First-principles data

Ir_5 cluster on the clean TiN(100) surface, unreacted with the surface
functional: RPBE
remark: the same calculation in r2SCAN+rVV10 missed its lab check; a larger cell may hold a lower, longer shape
energy of the heaped or upright form less the flat-lying form: -0.97 eV

a 4-atom Pd cluster on α-cristobalite SiO2(101) with 4.9 single silanols per nm², unreacted with the surface
functional: PBEsol
remark: the same calculation in r2SCAN+rVV10 missed its lab check; may include a change of the surface itself; the flat form isn't level
energy of the heaped or upright form less the flat-lying form: -1.49 eV

6-atom molybdenum nucleus on the clean α-Al2O3(0001) surface, unreacted with the surface
functional: r2SCAN+rVV10
remark: this method missed its lab check; the flat form isn't level
energy of the heaped or upright form less the flat-lying form: -0.12 eV